Q: What does r2SCAN+rVV10 give for La6AuSe5 (lanthanum gold selenide) (#12)?
A: The plasma frequency ωp is 2.08 eV, the rms electron group velocity at EF is 2.98 ×10⁵ m/s, the product of resistivity and mean free path is 36.5 ×10⁻¹⁶ Ω m², the smallest intraband plasma frequency is 1.84 eV, the maximum Drude plasma frequency is 2.27 eV and the resistivity–mean free path product along the best axis is 30.9 ×10⁻¹⁶ Ω m².